compound	symmetry	theory	result
MgRh2In2	Imma	r²SCAN	CIE L* 73; redness (a*) 6; colour coordinate b* 6; C* (CIELAB color) 8
KYP2O6	C2/c	r²SCAN	shortest P–O bond length 1.52 Å; shortest Y–O bond length 2.22 Å; shortest K–O bond length 2.58 Å